1. (101)-oriented intermetallic Pu2Pd2In surface in P4/mbm, #127, 3.5 Å thick layer: DFT (LDA) (remark: not the ground state; doubtful: it includes the strain energy of another functional's geometry) surface energy γ 1.47 J/m^2
2. Ta in Im-3m, (311) surface, 5.4 Å film: vdW-DF2 (remark: doubtful: it includes the strain energy of another functional's geometry) surface energy γ 2.37 J/m^2 [lab value: Ta (Im-3m): mean surface energy 2.5 J/m² (solid-vapor, at the melting point)]
3. Rb2AuCl (rubidium gold chloride) in R-3m, #166, (10-10) face, 5.4 Å thick layer: r²SCAN+D3(BJ) surface energy γ 0.27 J/m^2
4. (001)-oriented intermetallic Ag7Al3 surface in P-1, #2, 14.0 Å thick layer: PET-MAD-S 1.6 (machine-learned potential) surface energy γ 1.12 J/m^2
5. (010)-oriented CsHSe surface in P2_1/m, #11, 11.1 Å thick layer: mBEEF (remark: doubtful: it includes the strain energy of another functional's geometry) surface energy γ 0.19 J/m^2
6. (110)-oriented intermetallic Au2Ag7Ga2 surface in C2/m, #12, 13.9 Å thick layer: DFT-PBEsol surface energy γ 0.93 J/m^2
7. (001)-oriented intermetallic HfPtPd2 surface in Cmcm, #63, 6.9 Å thick layer: DFT-r2SCAN surface energy γ 1.73 J/m^2
8. (101)-oriented intermetallic Ti3FeIr2 surface in P4/mmm, #123, 14.0 Å thick layer: DFT-r2SCAN surface energy γ 2.73 J/m^2
9. Be2ZnTe3 (beryllium zinc telluride) in Cc, #9, (010) face, 12.2 Å thick layer: DFT-HSE06 surface energy γ 0.36 J/m^2
10. Ta2Mo in I4/mmm, (110) surface, 9.1 Å film: EAM (force field) surface energy γ 2.07 J/m^2
11. (100)-oriented SrGeV2O8 surface in C2/m, #12, 8.4 Å thick layer: SCAN+rVV10 (remark: doubtful: it includes the strain energy of another functional's geometry) surface energy γ 2.01 J/m^2
12. SrRhBi in P21/m, (010) surface, 9.0 Å film: r²SCAN+SOC surface energy γ 0.85 J/m^2
13. (10-11)-oriented intermetallic Pt3Au2 surface in R-3m, #166, 9.7 Å thick layer: DFT-r2SCAN surface energy γ 1.54 J/m^2
14. K2HgTe2 (potassium mercury telluride) in C2/m, #12, (010) face, 7.0 Å thick layer: DFT (LDA) (remark: doubtful: it includes the strain energy of another functional's geometry) surface energy γ 0.16 J/m^2
15. (001)-oriented intermetallic InSn surface in Pmmn, #59, 13.4 Å thick layer: DFT-PBEsol surface energy γ 0.44 J/m^2
16. (11-20)-oriented intermetallic PdNiIn2Bi surface in P3m1, #156, 4.5 Å thick layer: HSE03 (remark: doubtful: it includes the strain energy of another functional's geometry) surface energy γ 0.63 J/m^2
17. (11-20)-oriented Ti4SiC2As surface in P-6m2, #187, 6.2 Å thick layer: DFT-r2SCAN surface energy γ 2.21 J/m^2
18. (001)-oriented intermetallic Hf5NbRu6 surface in Immm, #71, 13.6 Å thick layer: BEEF-vdW (remark: doubtful: it includes the strain energy of another functional's geometry) surface energy γ 2.22 J/m^2
19. HfSe (hafnium selenide) in I4_1md, #109, (100) face, 5.3 Å thick layer: DFT-r2SCAN surface energy γ 1.47 J/m^2
20. (110)-oriented intermetallic ZrAg2In surface in P4mm, #99, 6.8 Å thick layer: DFT (LDA) (remark: doubtful: it includes the strain energy of another functional's geometry) surface energy γ 1.43 J/m^2
21. ScNi2Ga in Fm-3m, (110) surface, 8.4 Å film: BEEF-vdW (remark: doubtful: it includes the strain energy of another functional's geometry) surface energy γ 1.37 J/m^2
22. La3Pt2Si4 in C2/m, (001) surface, 8.3 Å film: vdW-DF-cx (remark: doubtful: it includes the strain energy of another functional's geometry) surface energy γ 1.44 J/m^2
23. (110)-oriented intermetallic Fe3CoPt4 surface in P4/mmm, #123, 5.7 Å thick layer: DFT-PBEsol surface energy γ 2.57 J/m^2
24. Mg2Pd3As2 (magnesium palladium arsenide) in C2/m, #12, (100) face, 9.5 Å thick layer: DFT (LDA) (remark: doubtful: it includes the strain energy of another functional's geometry) surface energy γ 0.93 J/m^2
25. (010)-oriented intermetallic PtNiCu3 surface in Imm2, #44, 7.0 Å thick layer: MACE-MPA-0 (machine-learned potential) surface energy γ 1.63 J/m^2
26. (001)-oriented CsO4Br surface in I4_1/amd, #141, 18.5 Å thick layer: DFT-HSE06 surface energy γ 0.08 J/m^2
27. (010)-oriented Zn2SeTe surface in Cm, #8, 10.4 Å thick layer: Stillinger-Weber (force field) surface energy γ 0.80 J/m^2
28. (110)-oriented intermetallic CaRu2Ga3 surface in Cmcm, #63, 12.1 Å thick layer: DFT (LDA) (remark: doubtful: it includes the strain energy of another functional's geometry) surface energy γ 1.66 J/m^2
29. (110)-oriented intermetallic Hf2MoPd surface in Fm-3m, #225, 11.5 Å thick layer: DFT-HSE06 (remark: doubtful: it includes the strain energy of another functional's geometry) surface energy γ 2.24 J/m^2
30. LaYCu2O4 in P-3m1, (11-20) surface, 7.3 Å film: DFT-HSE06 surface energy γ 0.76 J/m^2
31. MgGa2GeN4 in I-42m, (100) surface, 6.9 Å film: r²SCAN+SOC (remark: doubtful: it includes the strain energy of another functional's geometry) surface energy γ 3.33 J/m^2
32. PtNi3Al4 in I4/mmm, (100) surface, 4.1 Å film: PET-OMat-S (machine-learned potential) surface energy γ 1.46 J/m^2